Simulation summary

Al2PdPt3Y2 (#156) | PET-OMAD-S (machine-learned potential) | heat of formation: -1.11 eV/atom
WHf2Sb (#123) | TPSS | heat of formation: -0.22 eV/atom
Cd5S3Se2 (#119) | DFT (LDA) | heat of formation: -0.64 eV/atom
Y2Ag3 (I4/mmm) | r²SCAN+D3(BJ)-ATM | heat of formation: -0.31 eV/atom
Sn2Cu (#225) | DFT (LDA) | heat of formation: 0.01 eV/atom
Zr2Ti2C3 (R-3m) | vdW-DF-cx (remark: doubtful: it includes the strain energy of another functional's geometry) | heat of formation: -0.83 eV/atom
GaAl2BN4 (Pm) | r²SCAN+SOC | heat of formation: -1.09 eV/atom
MgLaScCd (F-43m) | PET-OMat-S (machine-learned potential) | heat of formation: -0.16 eV/atom
VReS3Te (#156) | SCAN+rVV10 | heat of formation: -0.51 eV/atom
MgSrBa2O (#123) | hybrid DFT (HSE06) | heat of formation: -1.02 eV/atom
RuWN2 (#156) | DFT (PBEsol) | heat of formation: 0.06 eV/atom
MgSiO3 (#155) | WC (remark: doubtful: it includes the strain energy of another functional's geometry) | heat of formation: -2.72 eV/atom; vs experimental value: MgSiO3 (Pbca): formation enthalpy -1546 kJ/mol (298 K)
Mg2GeSi (Amm2) | DFT (PBEsol) | heat of formation: -0.08 eV/atom
ZrSrF6 (#149) | PET-MAD-S 1.6 (machine-learned potential) | heat of formation: -4.13 eV/atom
Hg2GeSiAs4 (#82) | PET-OMat-S (machine-learned potential) | heat of formation: 0.03 eV/atom
Cu2InGaTe4 (I-4) | PET-OMAD-S+D3(BJ) (machine-learned potential) | heat of formation: -0.13 eV/atom
Ir3Mo (#194) | DFT (LDA) | heat of formation: -0.37 eV/atom
MoP (Fm-3m) | hybrid DFT (HSE06) (remark: doubtful: it includes the strain energy of another functional's geometry) | heat of formation: 0.08 eV/atom
PtCoY2C (#123) | DFT (PBEsol) | heat of formation: -0.68 eV/atom
In2Pd3AgAu2 (#21) | vdW-DF2 | heat of formation: -0.22 eV/atom
In5AgS8 (#111) | DFT (PBEsol) | heat of formation: -0.52 eV/atom
AlGaBa2 (#160) | r²SCAN-L (remark: doubtful: it includes the strain energy of another functional's geometry) | heat of formation: -0.38 eV/atom
TaHfSi (Fmmm) | hybrid DFT (HSE06) | heat of formation: -0.73 eV/atom
Sc2Zr2Ag (I4/mmm) | MACE-MPA-0 (machine-learned potential) | heat of formation: -0.11 eV/atom
KPS (#11) | optPBE-vdW | heat of formation: -0.77 eV/atom
HfTiCN (#25) | AM05 (remark: doubtful: it includes the strain energy of another functional's geometry) | heat of formation: -0.81 eV/atom
InPd2Sr (#166) | DFT (PBEsol) | heat of formation: -0.62 eV/atom
Zn2SiSeS3 (#1) | DFT (PBEsol) | heat of formation: -0.70 eV/atom
Al2GaN2Sb (#4) | PET-OMAD-S (machine-learned potential) | heat of formation: -0.54 eV/atom
SbCu (#194) | hybrid DFT (HSE06) (remark: doubtful: it includes the strain energy of another functional's geometry) | heat of formation: 0.01 eV/atom
AgCaTeCl (#166) | PET-OMat-S+D3(BJ) (machine-learned potential) | heat of formation: -1.42 eV/atom
Al3InP2Sb2 (#38) | DFT (r2SCAN) | heat of formation: -0.37 eV/atom